Al-terminated Ni₂Al₃(10-11) with an adlayer of CN, surface cell area 1.21 nm² by r2SCAN+rVV10//rev-vdW-DF2 (remark: not checked against measurements; the surface itself rearranges) => mean formation energy per adsorbate (9.1 per nm², against CH4(g), NH3(g) and H2(g)) 2.69 eV, mean formation energy per adsorbate (9.9 per nm², against CH4(g), NH3(g) and H2(g)) 2.79 eV